{"formula": "Ir on Si(110)", "xc": "r²SCAN", "interfacial energy per unit area (γ_int) [J/m2]": -1.70}
{"formula": "α-Ga2O3(0001) contacted by Ta2Si", "xc": "r²SCAN", "interfacial energy per unit area (γ_int) [J/m2]": -1.20}
{"formula": "Si(001) contacted by Sr5Si3, with B segregation", "xc": "r²SCAN", "interfacial energy per unit area (γ_int) [J/m2]": 0.26}
{"formula": "3C-SiC(001) contacted by Er3Si5", "xc": "r²SCAN", "interfacial energy per unit area (γ_int) [J/m2]": 1.82}
{"formula": "IrGe on GaSb(001)", "xc": "r²SCAN", "interfacial energy per unit area (γ_int) [J/m2]": 0.89}
{"formula": "ZnO(10-10) contacted by Ta5B6", "xc": "r²SCAN", "interfacial energy per unit area (γ_int) [J/m2]": 1.96}
{"formula": "4H-SiC(000-1) contacted by BaSi6", "xc": "r²SCAN", "interfacial energy per unit area (γ_int) [J/m2]": 1.00}
{"formula": "CdS(0001) contacted by Ni2Si", "xc": "r²SCAN", "interfacial energy per unit area (γ_int) [J/m2]": 1.38}
{"formula": "GaSb(110) contacted by W", "xc": "r²SCAN", "interfacial energy per unit area (γ_int) [J/m2]": 1.66}
{"formula": "InAlP2(001) contacted by Mo2B", "xc": "r²SCAN", "interfacial energy per unit area (γ_int) [J/m2]": 0.60}
{"formula": "Si(110) contacted by NiSi, with Zr segregation", "xc": "r²SCAN", "interfacial energy per unit area (γ_int) [J/m2]": 0.84}
{"formula": "InGaAs2(110) contacted by HfSi2", "xc": "r²SCAN", "interfacial energy per unit area (γ_int) [J/m2]": -0.01}